Task: estimate the DFT (PBEsol) result for the (1 0 0) surface plane of tetragonal Ti-Ni-Al compound TiNi3Al4 (space group I4/mmm) (3.9 Å thin film).
Answer: density of states N(E) averaged over approximately EF ± 0.2 eV 0.942 states/eV per atom, degree of spin polarisation around EF 15.74 % and largest atomic spin magnetic moment 0.504 Bohr magnetons